At the rev-vdW-DF2 level, CH<sub>3</sub> on Rh(111) with 4.0 preadsorbed CHC per nm² (A = 1.01 nm²) (remark: the surface itself rearranges; the layer rearranges into a lower form than its reference) shows a shortest C–Rh bond length between adsorbate and surface of 2.09 Å and a length of the C–H bond in the adsorbed state of 1.10 Å.